## SiO2(101) (α-cristobalite, 4.9 single silanols/nm²), band of the Hf-O stretch of OH bonded to Hf (mixed with the Hf-O stretch of O bonded to two Hf; skeletal bend at Hf bonded to five O; one mode per cell) at the reacting site after the step Hf-O-H* + HfCl4 → Hf-O-HfCl3* + HCl (earlier: HfCl4 binds at O-H and loses Cl as HCl, then H2O replaces the grafted group's Cl with OH, releasing HCl (three times)), cell covering 1.6 square nanometres
r²SCAN+rVV10 results
remark: the product may have lower forms
mean length of the stretching bonds: 1.959 Å
Cartesian force constant between the bond's two atoms (along the bond): 20.3 eV/Å²
share of the named motion in the band: 49 %

## clean Si(001)-2×1, band of the As-H stretch of AsH2 bonded to Si (the higher in wavenumber of 2 such; one mode per cell) at the reacting site after the step AsH3(g) → AsH2* + H* (at neighbouring atoms of two dimers in one row (bare Si and bare Ge)), 2.4 nm² cell
r²SCAN+rVV10 results
remark: the product may have lower forms
mean length of the stretching bonds: 1.523 Å
Cartesian force constant between the bond's two atoms (along the bond): 16.5 eV/Å²